First-principles data

r²SCAN+U gives dilithium chromate (No. 227) a volumetric mass density of 3.18 g/cm³ and a formation energy ΔE_cp relative to the most competing phases of 23 meV/atom. In experiments on Li2CrO4 (phenacite structure, R-3), the density is 2.426 g/cm³.
r2SCAN meta-GGA predicts that Rh2ErSr2 (No. 71) has a volumetric mass density of 6.88 g/cm³, a formation energy ΔE_cp relative to the most competing phases of 105 meV/atom and a D(E_F) of 0.41 per eV per atom.